- ScAlN$_{2}$ (P4/mmm), neutral N vacancy (next to 2 Al and 4 Sc), 32-atom cell, from the pure elements: DFT (LDA) (remark: doubtful: it includes the strain energy of another functional's geometry) formation energy E$_{f}$ 4.11 eV